First-principles data

When rhombohedral Al$_6$MoO$_{12}$ (space group R$\bar{3}$) is calculated with DFT (LDA) (remark: doubtful), the directional harmonic mean hole mass ⟨1/m$_h$*⟩⁻¹ is 2.530 m0.

When YAl3O6 (space group R3) is calculated with DFT (LDA) (remark: doubtful), the directional harmonic mean hole mass ⟨1/m$_h$*⟩⁻¹ is 1.067 m0.